Q: What does the study of doping limits (r²SCAN, against HSE06's band edges) give for InLaS$_{3}$ [Pnma]?
A: The E$_{pin}$(p-type) − E$_{VBM}$ is 0.31 eV and the E$_{C}$ − E$_{F}$ at the n-type doping limit is 0.07 eV.

Task: estimate the the study of doping limits (r²SCAN+rVV10, against HSE06's band edges) result for HfZnN$_{2}$ [Pna2$_{1}$].
Answer: E$_{pin}$(p-type) − E$_{VBM}$ 1.40 eV and E$_{C}$ − E$_{F}$ at the n-type doping limit 1.09 eV

Task: estimate the the study of doping limits (r²SCAN, against HSE06's band edges) result for InZnAgTe$_{3}$ [I-42d].
Answer: E$_{pin}$(p-type) − E$_{VBM}$ 0.21 eV, E$_{C}$ − E$_{F}$ at the n-type doping limit 0.28 eV and minimum of the electron and hole doping limits 0.21 eV

Q: What does the study of doping limits (r²SCAN, against HSE06's band edges) give for GaOF [Pnma]?
A: The E$_{pin}$(p-type) − E$_{VBM}$ is 1.76 eV and the E$_{C}$ − E$_{F}$ at the n-type doping limit is 0.68 eV.